Crystal  System  lab value  Functional  Computed E_g [eV]
zinc-blende aluminium arsenide  at 1 GPa  AlAs (zincblende, F-43m) at ambient pressure: band gap 2.15 eV (300 K, indirect, excitonic gap, photoluminescence)  PBEsol  1.31